Task: estimate the r²SCAN+D3(BJ)-ATM result for Sn2WMo2S10 in Cm.
Answer: ΔHf -0.6 eV per atom

Q: What does DFT-HSE06 give for HfPbS4Sr in Cmmm?
A: The ΔHf is -1.4 eV per atom.

Task: estimate the DFT-HSE06 result for P2Pt2SrY in P-3m1 (remark: doubtful: it includes the strain energy of another functional's geometry).
Answer: ΔHf -1.4 eV per atom

Task: estimate the BEEF-vdW result for ordered In0.2Ga0.8Sb in Imm2 (remark: doubtful: it includes the strain energy of another functional's geometry).
Answer: ΔHf -0.1 eV per atom